Task: estimate the DFT-r2SCAN result for Ga2Al4As3Bi3 (P3m1).
Answer: volume 27.3 Å³ per atom

Task: estimate the DFT-HSE06 result for Nb2InSn3 (Fdd2).
Answer: volume 22.6 Å³ per atom

Task: estimate the CHGNet 0.3.0 (machine-learned potential) result for YZnGa (Imm2) (-3% [001] uniaxial strain).
Answer: volume 20.2 Å³ per atom

Task: estimate the PET-OMAD-S (machine-learned potential) result for Sr2SnH8 (C2/m) (-1% biaxial strain in the (001) plane).
Answer: volume 14.0 Å³ per atom